Computed values

Q: What does r²SCAN+rVV10 shifted to the HSE06 gap give for C26H31N3O6 in P1?
A: The RI at 589 nm (37° from the c axis) is 1.64, the 589 nm refractive index along an indicatrix axis inclined at 48° to b is 1.76 and the 589 nm refractive index along an indicatrix axis inclined at 45° to b is 1.77.

Task: estimate the r²SCAN+rVV10 shifted to the HSE06 gap result for La$_2$PdTe$_3$ in Pnma.
Answer: index of refraction for a-polarized light (589 nm) 4.33, n (E ∥ b, λ = 589 nm) 3.89 and real part of the refractive index for E ∥ c at 589 nm 4.07

Task: estimate the r²SCAN shifted to the HSE06 gap result for RbAgTiF$_6$ in P312.
Answer: refractive index at 589 nm (E ⊥ c) 1.52 and real part of the refractive index for E ∥ c at 589 nm 1.48

Task: estimate the r²SCAN+rVV10 shifted to the HSE06 gap result for H$_2$SO$_5$ in Pbca.
Answer: index of refraction for a-polarized light (589 nm) 1.68, n (E ∥ b, λ = 589 nm) 1.56 and real part of the refractive index for E ∥ c at 589 nm 1.53

Task: estimate the r²SCAN+rVV10 shifted to the HSE06 gap result for PtSn(NH$_3$)$_4$Cl$_6$ in Cmce.
Answer: index of refraction for a-polarized light (589 nm) 1.77, n (E ∥ b, λ = 589 nm) 1.78 and real part of the refractive index for E ∥ c at 589 nm 1.77

Task: estimate the r²SCAN+rVV10 shifted to the HSE06 gap result for RbCrTe2 in R3m.
Answer: refractive index at 589 nm (E ⊥ c) 3.34 and real part of the refractive index for E ∥ c at 589 nm 3.03

Task: estimate the r²SCAN+rVV10 shifted to the HSE06 gap result for NpGeBr6 in C2/m.
Answer: n (E ∥ b, λ = 589 nm) 2.19, RI at 589 nm (48° from the c axis) 2.40 and refractive index at 589 nm in a direction 31° from the a axis 2.95

Q: What does r²SCAN+rVV10 shifted to the HSE06 gap give for RbIn$_2$PuBr$_6$ in P1?
A: The refractive index at 589 nm in a direction 24° from the a axis is 1.91, the 589 nm refractive index along an indicatrix axis inclined at 50° to b is 1.94 and the RI at 589 nm (48° from the c axis) is 1.94.

Task: estimate the r²SCAN+U+rVV10 shifted to the HSE06 gap result for MoSeCl$_3$ in C2/c.
Answer: n (E ∥ b, λ = 589 nm) 2.38, refractive index at 589 nm in a direction 12° from the a axis 2.46 and RI at 589 nm (30° from the c axis) 2.47

Task: estimate the r²SCAN shifted to the HSE06 gap result for orthorhombic RbTlSO₄ in Cmcm, No. 63.
Answer: index of refraction for a-polarized light (589 nm) 1.73, n (E ∥ b, λ = 589 nm) 1.74 and real part of the refractive index for E ∥ c at 589 nm 1.75

Q: What does r²SCAN+rVV10 shifted to the HSE06 gap give for SrB2Se6 in Cmc21?
A: The index of refraction for a-polarized light (589 nm) is 2.73, the n (E ∥ b, λ = 589 nm) is 2.44 and the real part of the refractive index for E ∥ c at 589 nm is 2.51.

Q: What does r²SCAN shifted to the HSE06 gap give for Cs3NaIrO6 in R-3c?
A: The refractive index at 589 nm (E ⊥ c) is 2.50 and the real part of the refractive index for E ∥ c at 589 nm is 1.14.

Q: What does r²SCAN+rVV10 shifted to the HSE06 gap give for ordered Cs$_{0.5}$Rb$_{0.5}$YbP in P4mm?
A: The refractive index at 589 nm (E ⊥ c) is 3.32 and the real part of the refractive index for E ∥ c at 589 nm is 3.12.

Q: What does r²SCAN+U shifted to the HSE06 gap give for Ba$_4$Sn$_3$MoO$_{12}$ in I4/mmm?
A: The refractive index at 589 nm (E ⊥ c) is 2.17 and the real part of the refractive index for E ∥ c at 589 nm is 2.12.

Task: estimate the r²SCAN+U shifted to the HSE06 gap result for CaV$_2$O$_4$ in Fddd.
Answer: index of refraction for a-polarized light (589 nm) 2.13, n (E ∥ b, λ = 589 nm) 2.17 and real part of the refractive index for E ∥ c at 589 nm 2.03

Q: What does r²SCAN shifted to the HSE06 gap give for Ag2ZnSnS4 in I-4?
A: The refractive index at 589 nm (E ⊥ c) is 2.83 and the real part of the refractive index for E ∥ c at 589 nm is 2.70.

Q: What does r²SCAN+rVV10 shifted to the HSE06 gap give for Cs$_2$Li$_2$TiSe$_4$ in C222?
A: The index of refraction for a-polarized light (589 nm) is 2.26, the n (E ∥ b, λ = 589 nm) is 2.23 and the real part of the refractive index for E ∥ c at 589 nm is 2.25.

Q: What does r²SCAN+rVV10 shifted to the HSE06 gap give for C$_{12}$H$_{17}$PS in P1?
A: The refractive index at 589 nm in a direction 41° from the a axis is 1.69, the 589 nm refractive index along an indicatrix axis inclined at 51° to b is 1.79 and the RI at 589 nm (27° from the c axis) is 1.82.

Q: What does r²SCAN shifted to the HSE06 gap give for K$_2$Na$_2$F$_5$ in C2/m?
A: The RI at 589 nm (57° from the c axis) is 1.37, the n (E ∥ b, λ = 589 nm) is 1.38 and the refractive index at 589 nm in a direction 29° from the a axis is 2.41.

Task: estimate the r²SCAN+rVV10 shifted to the HSE06 gap result for PdPBr$_3$ in C2/m.
Answer: index of refraction at 589 nm approximately perpendicular to the bc-plane 2.17, n (E ∥ b, λ = 589 nm) 2.36 and RI at 589 nm (8° from the c axis) 2.56

Task: estimate the r²SCAN+rVV10 shifted to the HSE06 gap result for CaY$_2$Se$_4$ in Imma.
Answer: index of refraction for a-polarized light (589 nm) 2.63, n (E ∥ b, λ = 589 nm) 2.59 and real part of the refractive index for E ∥ c at 589 nm 2.68

Q: What does r²SCAN shifted to the HSE06 gap give for MgCd$_2$O$_3$ in Cmc2$_1$?
A: The index of refraction for a-polarized light (589 nm) is 2.14, the n (E ∥ b, λ = 589 nm) is 2.14 and the real part of the refractive index for E ∥ c at 589 nm is 2.12.

Task: estimate the r²SCAN+rVV10 shifted to the HSE06 gap result for Cd$_2$AsCl in Pmma.
Answer: index of refraction for a-polarized light (589 nm) 2.63, n (E ∥ b, λ = 589 nm) 2.97 and real part of the refractive index for E ∥ c at 589 nm 2.71

Q: What does r²SCAN shifted to the HSE06 gap give for Na$_5$LiO$_2$Se in P4/mmm?
A: The refractive index at 589 nm (E ⊥ c) is 1.91 and the real part of the refractive index for E ∥ c at 589 nm is 1.87.